Calculated properties

The O_i-Al_Zn complex in InGaZnO4 (indium gallium zinc oxide) (space group P2/m, #10) (cation-ordered phase, lowest-total-energy configuration at each defect charge) was studied in DD-r²SCAN (remark: not checked against measurements), where its lowest eigenvalue of the elastic dipole tensor in charge state -1, with the Fermi level at the VBM (positive for lattice expansion) equals -2.1 eV, its intermediate principal value of the elastic dipole tensor (positive = expansive) for charge state -1, Fermi level at the VBM equals 11.8 eV and its highest elastic dipole principal value for the defect with charge -1, Fermi level at the top of the valence band (expansion positive) equals 13.2 eV. gaseous RhCl2(NH2)⁺ (doublet, cation of: amidodichlororhodium) was studied in B2GP-PLYP-D3(BJ)//ωB97X-D3(BJ), where its quartet–doublet electronic energy gap (EQ − ED) equals 0.67 eV. The H_i-Se_Si complex in c-elemental silicon (charge +1, C3v symmetry, atom: the defect's H, with 1 Si as neighbours) was studied in r2SCAN meta-GGA, where its single-atom spring constant k_max along the stiffest direction with all other atoms clamped equals 13.9 eV/Å², its intermediate principal value of the onsite force-constant tensor Φii (all other atoms clamped) equals 2.34 eV/Å², its on-site force constant along the softest direction (all other atoms fixed) equals 2.28 eV/Å² and its decrease in harmonic zero-point energy on replacing hydrogen with deuterium equals 63 meV. The reaction O-Hf(MeCp)2(OMe)* + H2O + H2O → O-Hf(MeCp)2(OH)* + MeOH + H2O (co-reactant's ligand exchange; following O-H* + Hf(MeCp)2Me(OMe) → O-Hf(MeCp)2(OMe)* + CH4; the grafted Hf is bonded to one O of the surface) on α-cristobalite SiO2(101) with 4.9 single silanols per nm² (1.63 nm² cell) was studied in HSE06-D3(BJ)//r²SCAN+rVV10 (remark: r2SCAN+rVV10 missed its lab check on barriers; a higher saddle may lie on the way), where its surface reaction barrier from the adsorbed reactant, E_act equals 0.96 eV, its transition-state energy relative to the separated reactants equals -0.23 eV, its ΔE‡_rev (adsorbed products) equals 0.16 eV and its Ea,overall incl. desorption (largest energy increase from any state to a later one) equals 1.49 eV.